Computed values

crystal, space group, system, functional, remark, result
Zr2RuVN4, P3m1, on the lattice of Zr2NbVN4, r2SCAN, -, mean NN distance 2.132 angstrom; average distance from the Ru site to its 6 nearest neighbors 2.240 angstrom
Cd₃LiTlO₄, "Cm, monoclinic", -, r2SCAN, -, formation energy -1.20 eV per atom
TiSnO₃, "P2₁/m, monoclinic", -, r2SCAN, -, frequency of the lowest Γ-point optical mode (negative values denote imaginary frequencies) 55.36 cm^-1
Zr₃NbC₂N₂, "Cmmm, orthorhombic", -, r2SCAN, -, cell volume per atom 12.1 Å³ per atom
Si4C3Ge, Pmm2, "+2% biaxial strain in the (001) plane, other dimensions held", rev-vdW-DF2, doubtful, E_strain 11.10 meV atom⁻¹
Sn₄Cu₂Bi, "R3̄m, rhombohedral", -, SevenNet-0 (machine-learned potential), -, bulk modulus K 51 GPa
ZrPdIn, Cmcm, -, AM05, doubtful: it includes the strain energy of another functional's geometry, formation energy -0.57 eV per atom
AlInAg₂O₄, "P3̄m1, trigonal", -, MACE-MPA-0+D3(BJ) (machine-learned potential), -, bulk modulus K 134 GPa